Simulation summary

compound, symmetry, method, ΔHf [eV per atom]
Mn₂Pt₈P, "P4/mmm, #123", r²SCAN, -0.53
Y₂RhIrGa₂, "Pmc2₁, #26", r²SCAN, -0.94
Ca₂RhAl₃, "P6₃/mmc, #194", r²SCAN, -0.61
Nb₂Cu, "P4/nmm, #129", r²SCAN, 0.05
LiSc₃I₈, "R3̄m, #166", r2SCAN+rVV10, -1.38
LaPrGeCl₂, "P3m1, #156", r2SCAN+rVV10, -1.98
Mg6Bi3Sb, Cmc21, r2SCAN+rVV10, -0.30
C₄H₄O₂N₂, "P2₁/c, #14", r2SCAN+rVV10, -0.04
Ba₂MgGa₄Sn₃, "P4̄m2, #115", r²SCAN, -0.43
RhGeTe₄, "Cmc2₁, #36", r2SCAN+rVV10, -0.22
Cs2RbK3I6, C2/m, r2SCAN+rVV10, -1.71
V₄CrMn, "P4/mmm, #123", r²SCAN, -0.06
Cu₂ScF₈, "C2/m, #12", r²SCAN, -2.61
Ni2PdTiO6, R3, r2SCAN+U, -1.62
K₃Tl₂S₄, "C2/c, #15", r2SCAN+rVV10, -0.85
CsHgScF₆, "P312, #149", r²SCAN, -3.09